DFT results

iron diboride (space group No. 62), gap: own, wavelength: 365, period: 100, width: 30, height: 150; r2SCAN, with independent particles; refractive index n of the film at 365 nm: 3.48; film extinction coefficient at 365 nm: 2.55